compound; symmetry; case; functional; remark; result
Cu2VTe3Se; No. 8; -; HSE06+D3(BJ); -; density of states within about 0.2 eV of the Fermi level 0.490 states/eV per atom
UCo4Sn; No. 216; under uniaxial strain of +0.5% in the [111] direction; WC; -; density of states within about 0.2 eV of the Fermi level 1.255 states/eV per atom
Sr2HfRuO6; No. 12; under an applied pressure of 10 GPa; vdW-DF2; -; "density of states within about 0.2 eV of the Fermi level 0.321 states/eV per atom; spin polarisation near the Fermi level -99.76 %; largest spin moment on one atom 1.401 μB"
MnCo4Ga3; No. 47; -; PBEsol; -; "density of states within about 0.2 eV of the Fermi level 0.553 states/eV per atom; spin polarisation near the Fermi level 43.55 %; largest spin moment on one atom 2.822 μB"
Sc2SbSe; No. 166; -; HSE06; -; "density of states within about 0.2 eV of the Fermi level 0.380 states/eV per atom; mean Fermi velocity 6.169 10⁵ m/s"
Ta6V2Au; No. 71; -; r2SCAN+SOC; -; density of states within about 0.2 eV of the Fermi level 0.865 states/eV per atom
Ti5Ni4Al; No. 123; -; r2SCAN; -; density of states within about 0.2 eV of the Fermi level 1.104 states/eV per atom
Zr3O; No. 167; +2% biaxial strain parallel to (11-20); PBEsol; -; "density of states within about 0.2 eV of the Fermi level 0.478 states/eV per atom; energy relative to the unstrained cell 8.450 meV/atom; mean in-plane stress, positive in tension 3.652 GPa"
YScAu2Cd2; P4/mmm; +3% biaxial strain in the (110) plane; AM05; -; density of states within about 0.2 eV of the Fermi level 0.528 states/eV per atom
YLuP; No. 129; -; v2-sregTM; -; density of states within about 0.2 eV of the Fermi level 0.648 states/eV per atom
Mn4NiC2As; P-6m2; +0.8% biaxial strain in the (11-20) plane; mBEEF; -; "density of states within about 0.2 eV of the Fermi level 0.554 states/eV per atom; spin polarisation near the Fermi level -44.79 %; largest spin moment on one atom 2.687 μB"
CoCu2Ni2; No. 107; -; PBEsol; -; "density of states within about 0.2 eV of the Fermi level 0.967 states/eV per atom; spin polarisation near the Fermi level -48.96 %; largest spin moment on one atom 1.653 μB"
Zr2Te; No. 63; -; HSE06; -; density of states within about 0.2 eV of the Fermi level 0.405 states/eV per atom
ScZr4TiSi4; No. 83; -; vdW-DF3-opt2; -; density of states within about 0.2 eV of the Fermi level 0.987 states/eV per atom
CaLa2Ni4Ga2; No. 12; shear strain of +1.5% between the [001] and [010] directions; r2SCAN; -; "density of states within about 0.2 eV of the Fermi level 0.595 states/eV per atom; energy relative to the unstrained cell 0.540 meV/atom; shear stress 0.591 GPa"
Ir2B3; P63/mmc; -; LDA (VWN); -; density of states within about 0.2 eV of the Fermi level 0.226 states/eV per atom
Ti4NiAg; No. 123; -1% biaxial strain parallel to (110); rev-vdW-DF2; -; density of states within about 0.2 eV of the Fermi level 0.692 states/eV per atom
Co5Ge; P-3m1; at 5 GPa; HSE06; -; "density of states within about 0.2 eV of the Fermi level 0.404 states/eV per atom; spin polarisation near the Fermi level -43.95 %; largest spin moment on one atom 2.219 μB"
CuAl3; Pm-3m; -; WC; -; "density of states within about 0.2 eV of the Fermi level 0.366 states/eV per atom; mean Fermi velocity 12.18 10⁵ m/s"
TiCoSi; No. 189; shear strain of +2.25% between the [11-20] and [0001] directions; PBEsol; -; "density of states within about 0.2 eV of the Fermi level 0.723 states/eV per atom; energy relative to the unstrained cell 2.664 meV/atom; shear stress 3.020 GPa"
NbCo2Cu; No. 139; in the MoCo2Cu lattice; PBEsol; -; "density of states within about 0.2 eV of the Fermi level 0.951 states/eV per atom; mean Fermi velocity 2.703 10⁵ m/s; largest spin moment on one atom 0.000 μB"
Mn2Co3Sn; No. 65; -; r2SCAN; -; "density of states within about 0.2 eV of the Fermi level 0.659 states/eV per atom; spin polarisation near the Fermi level 32.43 %; largest spin moment on one atom 3.327 μB"
Sr2In6Sn; No. 164; -; LDA; doubtful; density of states within about 0.2 eV of the Fermi level 0.434 states/eV per atom
Hf6IrGa2; No. 189; under an applied pressure of 8 GPa; vdW-DF2; -; density of states within about 0.2 eV of the Fermi level 0.981 states/eV per atom